DFT results

PBE+D3(BJ) gives InGa3TeSe3 (P3m1) (+1.5% biaxial strain in the (0001) plane) an energy relative to the unstrained cell of 3.236 meV/atom and a mean in-plane stress, positive in tension of 1.300 GPa. GFN1-xTB (tight binding) gives CoNi2Si6 (cobalt nickel silicide) (Immm, orthorhombic) (-0.5% equibiaxial strain in (001)) an energy relative to the unstrained cell of 0.264 meV/atom and a mean in-plane stress, positive in tension of -0.793 GPa. EAM (force field) gives TiMoAl6 intermetallic (P4/mmm, tetragonal) (-2.4% equibiaxial strain in (001)) an energy relative to the unstrained cell of 4.796 meV/atom and a mean in-plane stress, positive in tension of -1.964 GPa. DFT (PBE) predicts that CuGaSSe (Cc, monoclinic) ((001) in-plane biaxial strain of +1.5%, no out-of-plane cell relaxation) has an energy relative to the unstrained cell of 4.135 meV/atom and a mean in-plane stress, positive in tension of 2.048 GPa. MACE-MPA-0 (machine-learned potential) gives FeCoSi4 (iron cobalt silicide) (R-3m, rhombohedral) (+2.4% equibiaxial strain in (0001)) an energy relative to the unstrained cell of 13.04 meV/atom and a mean in-plane stress, positive in tension of 6.500 GPa. DFT (PBEsol) gives MgCdTe2 (magnesium cadmium telluride) (I-42d, tetragonal) (+3% [001] uniaxial strain, lateral dimensions fixed) an energy relative to the unstrained cell of 4.579 meV/atom and a uniaxial stress, positive in tension of 1.435 GPa. DFT (PBEsol) gives a 2D sheet of MoSSe (+1.2% equibiaxial in-plane strain) an energy relative to the unstrained cell of 3.853 meV/atom and a mean in-plane stress, positive in tension of 1.824 N/m. DFT (PBEsol) predicts that MgGeN2 (magnesium germanium nitride) (P3m1, trigonal) ([1-100], [0001] shear strain component = +6.75%) has an energy relative to the unstrained cell of 9.394 meV/atom and a shear stress of 3.724 GPa.